According to DFT (LDA), Zr2TaSi2 [P4/mbm] (remark: doubtful: the average over energy may be far from the value at the Fermi level itself, and can even change the other way) has a density of states within about 0.4 eV of the Fermi level of 0.483 states/eV per atom.